Computed values

With PBEsol+DMFT at 600 K with no U on the anions, paramagnetic, we obtain for distorted infinite-layer CaFeO2 (double counting: following, bands: pbesol, kelvin: 600) a DMFT-calculated electronic gap of the paramagnet of 1.3 eV, a DMFT long-time local moment along one axis in the paramagnetic state, maximum over sites of 3.71 Bohr magnetons and a largest DMFT instantaneous on-site magnetic moment (z component) of 3.76 Bohr magnetons. With DFT (r2SCAN), we obtain for K2ScIO6 (space group Fm-3m) a magnetic moment per atom of 0.00 Bohr magnetons per atom. Calculations on Ga2Ge7 (space group P-6m2) with DFT (r2SCAN) yield a heat of formation of 0.04 eV atom⁻¹. With DFT (r2SCAN), we obtain for tetragonal SrMo8O12 (space group P4/mnc) a ρ_calc of 6.65 g/cc, a decomposition energy (negative if stable) of 26 meV per atom, an energy of cohesion of 5.88 eV atom⁻¹ and a D(E_F) of 0.34 per eV per atom.